Simulation summary

Task: estimate the PET-OMat-S (machine-learned potential) result for MoV2Ge (Ama2).
Answer: lowest zone-center optical phonon frequency (negative if imaginary) 131.3 cm⁻¹

Q: What does MACE-MPA-0 (machine-learned potential) give for cubic Ba$_{2}$CdO$_{6}$Se (Fm$\bar{3}$m)?
A: The lowest zone-center optical phonon frequency (negative if imaginary) is 89.19 cm⁻¹.

Task: estimate the PET-MAD-S 1.6+D3(BJ) (machine-learned potential) result for In3GaP2Sb2 (Cm).
Answer: lowest zone-center optical phonon frequency (negative if imaginary) 39.35 cm⁻¹

Q: What does PET-OMat-S (machine-learned potential) give for rhombohedral BaCoLa$_{2}$ (R$\bar{3}$m)?
A: The lowest zone-center optical phonon frequency (negative if imaginary) is 24.84 cm⁻¹.

Q: What does PET-MAD-S 1.6 (machine-learned potential) give for orthorhombic GeSi$_{8}$Sn (Imm2)?
A: The lowest zone-center optical phonon frequency (negative if imaginary) is 71.32 cm⁻¹.

Task: estimate the MACE-MPA-0 (machine-learned potential) result for monoclinic Ge$_{4}$Ni$_{3}$Zr (Pm).
Answer: lowest zone-center optical phonon frequency (negative if imaginary) 64.93 cm⁻¹

Task: estimate the PET-MAD-S 1.6 (machine-learned potential) result for Nb2WAl (P4/mmm).
Answer: lowest zone-center optical phonon frequency (negative if imaginary) 127.4 cm⁻¹

Task: estimate the PET-OMAD-S (machine-learned potential) result for monoclinic Bi$_{3}$LaMo$_{4}$N$_{12}$ (C2).
Answer: lowest zone-center optical phonon frequency (negative if imaginary) -53.58 cm⁻¹